* OH-terminated m-HfO2(-111) (terminal OH: 2.3 nm⁻², bridging OH: 2.3 nm⁻²), Cl atom (in Cl3Zr; bonded to Zr) of the adsorbed product of the step O-H* + ZrCl4 → O-ZrCl3* + HCl, coverage = 0.76/nm2: r²SCAN ΔSCF on r²SCAN+rVV10 geometries (remark: its lab check passed, but had no case like this; the product may have lower forms) core-level Cl 2p3/2 binding energy (from the vacuum level of the adsorbate-free surface, calibrated to one measured line) 203.74 eV
* α-cristobalite SiO2(101) with 4.9 single silanols per nm², reaction O-SiH2(NHtBu)* + NH3 → O-SiH2(NH2)* + tBuNH2 (co-reactant's ligand exchange; following O-H* + SiH2(NHtBu)2 → O-SiH2(NHtBu)* + tBuNH2; the grafted Si is bonded to one O of the surface), 1.63 nm² cell: transition-state theory on rev-vdW-DF2//r²SCAN+rVV10 (remark: r2SCAN+rVV10 missed its lab check on barriers; a higher saddle may lie on the way; a lower path may exist; the products lie above the transition state) log10 of the rate of crossing the barrier in s⁻¹ (from the gas at 1 Torr, per free site, 100 °C) -2.4, log10 of the rate of crossing the barrier in s⁻¹ (from the gas at 1 Torr, per free site, 200 °C) -1.6, log10 of the rate of crossing the barrier in s⁻¹ (from the gas at 1 Torr, per free site, 300 °C) -1.2, log10 of the rate of crossing the barrier in s⁻¹ (from the gas at 1 Torr, per free site, 400 °C) -0.8, log10 of the rate constant of crossing the barrier in s⁻¹ (from the adsorbed state, 100 °C) 0.4, log10 of the rate constant of crossing the barrier in s⁻¹ (from the adsorbed state, 200 °C) 2.7
* InAl7N8 [Cm, No. 8], B interstitial defect, alloy with an ordered atomic arrangement: HSE06 hybrid DFT (remark: a lower state may be missing; the host's gap may be too narrow; this method missed its lab check) transition level above valence band (0/-1) 4.20 eV, transition level below conduction band (0/-1) 0.35 eV
* the gas-phase dissociative electron attachment e⁻ + SbOF3 → SbF3⁻ + O: r²SCAN-D4//ωB97X-D3(BJ) (remark: not checked against measurements) thermochemical threshold energy at 0 K 0.97 eV